DFT results

rev-vdW-DF2 predicts that the reaction Rh(chd)* + O* → Rh* + cyclo[CH(O)CHCH2CH2CHCH]* on Rh(100) (chd: 1,3-cyclohexadiene) (remark: this method puts whole depositions too far uphill) has a surface reaction energy ΔE, each adsorbate in its own cell of 0.53 eV.